LaSc5Al2O12 [Cm, No. 8], on the lattice of LaY5Al2O12 / DFT-PBEsol (remark: doubtful) / electron effective mass: 7.77 m_e